Relaxed structures from a DFT study of the gas-phase protolysis TaH2(CH3O)Cp2 + CH3OH → TaH(CH3O)2Cp2 + H2

They can include metastable forms and fragments. Learned potentials proposed many of the starting structures.

A free molecule (11 C, 15 H, 1 O and 1 Ta atoms, singlet), relaxed in ωB97X-D3(BJ):
28
pbc="F F F"
Ta -0.168 0.005 -0.166
C 2.464 1.551 -0.662
H 2.091 2.53 -0.289
H 2.352 1.569 -1.763
H 3.545 1.5 -0.426
O 1.8 0.475 -0.081
C -1.019 -2.237 -0.126
H -1.834 -2.515 0.54
C 0.381 -2.327 0.174
H 0.819 -2.65 1.118
C 1.089 -1.951 -0.983
H 2.168 -1.848 -1.053
C 0.159 -1.559 -1.976
H 0.398 -1.197 -2.974
C -1.157 -1.779 -1.455
H -2.09 -1.652 -2
C -0.396 0.289 2.234
H 0.101 -0.403 2.913
C -1.709 0.135 1.675
H -2.402 -0.677 1.885
C -1.97 1.25 0.85
H -2.896 1.457 0.32
C -0.808 2.088 0.871
H -0.688 3.026 0.333
C 0.124 1.509 1.768
H 1.127 1.882 1.963
H 0.036 1.115 -1.52
H -1.519 0.412 -1.171

A free molecule (12 C, 17 H, 2 O and 1 Ta atoms, singlet), relaxed in ωB97X-D3(BJ):
32
pbc="F F F"
Ta -0.099 0.08 0.143
C -0.45 -0.884 -2.803
H 0.505 -0.411 -3.088
H -1.173 -0.751 -3.63
H -0.26 -1.976 -2.704
O -0.97 -0.343 -1.631
C 2.693 0.753 -0.934
H 3.229 -0.01 -0.334
H 3.225 0.857 -1.899
H 2.782 1.714 -0.39
O 1.365 0.401 -1.169
C -0.329 2.521 0.109
H 0.444 3.082 -0.412
C -1.506 2.007 -0.463
H -1.782 2.069 -1.512
C -2.186 1.244 0.521
H -3.119 0.702 0.374
C -1.447 1.351 1.733
H -1.727 0.918 2.691
C -0.288 2.121 1.481
H 0.475 2.397 2.204
C 0.746 -2.198 0.258
H 1.479 -2.486 -0.494
C 1.027 -1.601 1.516
H 2.014 -1.403 1.927
C -0.21 -1.322 2.145
H -0.326 -0.869 3.128
C -1.257 -1.78 1.291
H -2.326 -1.708 1.484
C -0.661 -2.338 0.145
H -1.193 -2.718 -0.724
H 1.325 0.582 1.037

The products' complex (12 C, 19 H, 2 O and 1 Ta atoms, singlet), relaxed in ωB97X-D3(BJ):
34
pbc="F F F"
Ta -0.239 -0.189 0.175
C 2.518 1.216 0.58
H 2.365 1.827 1.497
H 2.302 1.862 -0.287
H 3.587 0.932 0.55
O 1.723 0.073 0.588
C -1.285 -1.961 -1.147
H -2.253 -1.821 -1.622
C -1.051 -2.487 0.144
H -1.815 -2.813 0.846
C 0.356 -2.524 0.364
H 0.865 -2.863 1.265
C 0.986 -2.076 -0.825
H 2.055 -1.925 -0.954
C -0.012 -1.701 -1.742
H 0.154 -1.245 -2.716
C -2.002 1.082 1.29
H -2.775 1.573 0.704
C -0.758 1.647 1.68
H -0.382 2.629 1.396
C -0.08 0.697 2.487
H 0.918 0.815 2.903
C -0.864 -0.469 2.553
H -0.598 -1.387 3.075
C -2.057 -0.234 1.809
H -2.888 -0.924 1.68
H 2.736 0.159 -2.915
H -1.639 0.253 -0.785
C -0.445 1.905 -2.064
H -1.246 2.504 -1.587
H 0.201 2.598 -2.635
H -0.936 1.224 -2.786
O 0.324 1.215 -1.127
H 2.238 0.409 -2.394

The reactants' complex (12 C, 19 H, 2 O and 1 Ta atoms, singlet), relaxed in ωB97X-D3(BJ):
34
pbc="F F F"
Ta -0.624 0.642 -0.405
C 0.761 1.208 2.334
H 1.386 2.036 1.942
H 1.338 0.702 3.131
H -0.135 1.667 2.79
O 0.419 0.288 1.339
C -2.657 -0.268 0.518
H -3.199 0.274 1.289
C -2.846 -0.134 -0.896
H -3.587 0.494 -1.384
C -1.935 -1.007 -1.533
H -1.842 -1.156 -2.606
C -1.191 -1.699 -0.522
H -0.392 -2.422 -0.679
C -1.675 -1.267 0.728
H -1.27 -1.558 1.694
C 0.949 2.331 -1.077
H 1.025 3.267 -0.528
C 0.09 2.082 -2.194
H -0.58 2.802 -2.659
C 0.304 0.747 -2.609
H -0.187 0.258 -3.448
C 1.317 0.173 -1.773
H 1.704 -0.844 -1.812
C 1.733 1.167 -0.869
H 2.458 1.02 -0.072
H -1.11 1.965 0.657
H -1.754 1.834 -0.945
C 2.005 -2.739 1.754
H 2.593 -3.611 1.426
H 2.479 -2.337 2.671
H 0.992 -3.097 2.025
O 1.98 -1.797 0.705
H 1.45 -1.021 1.008
